Ti-O bond-breaking step in wet etching of TiO2 (modeled by the Ti(OH)3-OTi(OH)3 cluster) by liquid water, hydrolysis in pure H₂O, 3 explicit waters in addition to the reactants / ωB97M-V/C-PCM//B3LYP-D4 (remark: this method missed its lab check; the metal has fewer neighbors than in many solids, so may react far more easily than its film; the metal may hold too few waters; ωB97M-V's barriers on metals are below measured ones; forms with a further bridge, which can be much lower, were left out) / Gibbs energy barrier at 25 °C (largest rise from the reactants or any minimum reached first) 56.1 kJ/mol / log10 of the Eyring rate per bond in s⁻¹ (25 °C, in pure water) 3.0